DFT results

We ran DD-PBE0 on HSE06 geometries on the Ga–Ti complex (Ga_Zr–Ti_Zr) in monoclinic zirconia (charge 0, spin 1/2, about C1 symmetry) (remark: a lower, rearranged state exists) and found that its net spin on all the Ga atoms is 0.00 electrons, its net spin on all the O atoms is 1.05 electrons, its net spin on all the Ti atoms is -0.04 electrons and its net spin on all the Zr atoms is -0.01 electrons. When Mn on Ga's site next to a vacancy of Ga in wurtzite GaN (space group P63mc) (charge +2, spin 5/2, about Cs symmetry) is calculated with PBEsol on HSE06 geometries (remark: a state with opposed spins is lower; the ground state is unsure; not a gapped ground state in this method), the net spin on all the Ga atoms is 0.14 electrons, the net spin on all the Mn atoms is 1.77 electrons and the net spin on all the N atoms is 3.09 electrons. We ran DFT-HSE06 on Tc on Ga's site in beta-Ga2O3 (space group C2/m) (charge +1, spin 3/2, on the Ga site with 6 O at a mean 2.00 Å, about Cs symmetry) and found that its net spin on all the Ga atoms is 0.06 electrons, its net spin on all the O atoms is 0.51 electrons and its net spin on all the Tc atoms is 2.43 electrons. We ran r2SCAN on HSE06 geometries on a Sb-on-Ga substitution (Sb_Ga) in gallium phosphide (charge -1, spin 1/2, about C3v symmetry) and found that its net spin on all the Ga atoms is 0.20 electrons, its net spin on all the P atoms is 0.48 electrons and its net spin on all the Sb atoms is 0.33 electrons. We ran DFT-HSE06 on the Ga–Ta complex (Ga_Hf–Ta_Hf) in HZO (space group Pc) (polar orthorhombic phase, Hf and Zr in alternate (001) planes, charge +1, spin 1/2, about C1 symmetry) (remark: a lower, rearranged state exists) and found that its net spin on all the Ga atoms is -0.01 electrons, its net spin on all the Hf atoms is -0.01 electrons, its net spin on all the O atoms is 1.03 electrons, its net spin on all the Ta atoms is 0.00 electrons and its net spin on all the Zr atoms is -0.01 electrons. When the W–Zn complex (W_In–Zn_Ga) in IGZO (space group P2/m) (Ga and Zn ordered in rows, charge +1, spin 1/2, on the In site with 6 O at a mean 2.19 Å, about C1 symmetry) is calculated with DFT-HSE06, the net spin on all the Ga atoms is 0.01 electrons, the net spin on all the In atoms is 0.03 electrons, the net spin on all the O atoms is 0.19 electrons, the net spin on all the W atoms is 0.77 electrons and the net spin on all the Zn atoms is 0.01 electrons. When a Ga-on-P substitution (Ga_P) in indium phosphide (charge 0, spin 1, about C3v symmetry) is calculated with DFT-HSE06 (remark: the ground state is unsure), the net spin on all the Ga atoms is 0.63 electrons, the net spin on all the In atoms is 0.65 electrons and the net spin on all the P atoms is 0.72 electrons. When Ga on Ge's site next to Ga on Ge's site in rutile GeO2 (space group P42/mnm) (charge 0, spin 1, about Cs symmetry) is calculated with DD-PBE0 on HSE06 geometries, the net spin on all the Ga atoms is -0.02 electrons, the net spin on all the Ge atoms is -0.03 electrons and the net spin on all the O atoms is 2.05 electrons.